Simulation summary

[r2SCAN] La3BiO7 [Cmcm]: shear elastic modulus = 65 GPa, Young's modulus E = 167 GPa
[r2SCAN] (130) Sr₂Ni₅Zn₅ surface [Cmmm], non-spin-polarized: surface energy σ = 1.18 J/m^2
[Boltzmann equation in r2SCAN] defect chalcopyrite cadmium gallium telluride [I4̄]: fractional contribution of intermode tunnelling to κ_ph at T = 300 K from the phonon Boltzmann equation in r2SCAN = 1.10 %, ratio of κ_L in the most conductive direction to that in the least conductive at 300 K (Boltzmann transport, r²SCAN) = 1.19, lowest principal lattice thermal conductivity at 300 K from the phonon Boltzmann equation with r2SCAN force constants = 3.39 W m-1 K-1, average relative linewidth ⟨Γ/ω⟩ at 300 K from the r2SCAN phonon Boltzmann equation = 0.99 %, directionally averaged lattice thermal conductivity κ_L at 300 K from the r2SCAN phonon BTE = 3.60 W m-1 K-1, average lattice thermal conductivity at 300 K for a grain size of 20 nm (r2SCAN) = 0.982 W m-1 K-1
[r2SCAN, with independent particles] NaTi₂O₄ [Pnma]: k (film, λ = 193 nm) = 0.78, Re(ñ) of the film at 193 nm = 2.16, film thickness required to reach an optical density of 3 at 193 nm = 134 nm
[r2SCAN] Zr₃SnN [Cmcm]: shear elastic modulus = 70 GPa, Young's modulus E = 181 GPa
[HSE06] Zn₂OTe [I4̄2d]: calculated E_g^dir = 1.42 eV
[r2SCAN] LaPd₃In₆ [Pmmn]: cell volume per atom = 22.1 Å3/atom
[r2SCAN+rVV10] Hg₂CdSe₃ [Imm2]: crystal density = 7.21 g/cc, decomposition energy (negative if stable) = 20 meV per atom, atomisation energy per atom = 2.21 eV/atom
[r2SCAN] (201) PdCu₅Al₂ surface [Pbam]: surface energy σ = 1.47 J/m^2
[r2SCAN+rVV10] CaRh6Sn4 [P-6m2]: E_f = -0.53 eV/atom
[r2SCAN+DMFT at 600 K with no U on the anions, paramagnetic, from the conductivity under 0.5 eV] Ti₃ON₃ [I4̄3m]: DMFT plasma energy from the partial conductivity sum rule with a cutoff of 0.5 eV = 2.54 eV
[HSE06] A-type lanthanum sesquioxide, temperature: 300: κ_L,c (300 K, BTE, HSE06) = 3.09 W m-1 K-1
[r2SCAN] CsHS₃ [P2₁]: clamped-ion permittivity ε_∞ computed with the r2SCAN functional = 3.56
[perturbation theory (r2SCAN)] ZrSnO₄ [Cmmm]: ε_∞ (AMSET input) = 4.3
[r2SCAN] Zn2GeSiN4 [P21]: cell volume per atom = 10.8 Å3/atom
[DD-RSH-CAM with spin-orbit coupling] Zr3SiO8 [I-42m]: calculated energy gap = 6.74 eV
[r2SCAN+U] Mn₅V₄O₁₂ [C2/c] (remark: the magnetic order is undecided): largest atomic magnetic moment = 4.10 Bohr magnetons, μ_0M_s = 0.00 T, energetic preference for ferromagnetism over the lowest-lying alternative ordering = -15.5 meV per magnetic atom
[r2SCAN with the coupling to phonons] TbGa₃ [P6₃/mmc]: Sommerfeld coefficient γ (r2SCAN, SOC-corrected where applicable) = 3.09 mJ/(mol K²)
[PBEsol] YTaCo₄B₄ [P4/mmm]: E_f = -0.59 eV/atom
[r2SCAN] (103) Re₃Ni₄ surface [I4/mmm], non-spin-polarized: E_vac − E_F = 4.88 eV
[r2SCAN] Sc2Ga2S [R-3m]: hyperbolic bandwidth = 0.00 eV, C* = 9, color coordinate L* = 78, a* value = -2, b* (yellowness/blueness) = 9, lowest plasma energy ħω_p over all polarisations = 3.90 eV
[r2SCAN0] K2NiF4-type calcium orthosilicate [I4/mmm]: calculated E_g^dir = 8.10 eV, crystal density = 3.93 g/cc, decomposition energy (negative if stable) = 153 meV per atom; vs measured: Ca2SiO4 (β, P21/c): density = 3.2 g/cm³
[r2SCAN] Y2BeO4 [Pnma]: clamped-ion permittivity ε_∞ computed with the r2SCAN functional = 3.52
[Boltzmann equation in r2SCAN+rVV10] Sr₂SCl₂ [P3̄m1]: fractional contribution of intermode tunnelling to κ_ph at T = 300 K from the phonon Boltzmann equation in r2SCAN = 12.78 %, ratio of κ_L in the most conductive direction to that in the least conductive at 300 K (Boltzmann transport, r²SCAN) = 1.10, lowest principal lattice thermal conductivity at 300 K from the phonon Boltzmann equation with r2SCAN force constants = 1.33 W m-1 K-1, average relative linewidth ⟨Γ/ω⟩ at 300 K from the r2SCAN phonon Boltzmann equation = 6.06 %, direction-averaged lattice thermal conductivity κ_L at 300 K from dispersion-corrected r2SCAN = 1.42 W m-1 K-1